{"compound": "InBNP", "space_group": "No. 8", "method": "PBEsol", "V/N [Å3/atom]": 13.3}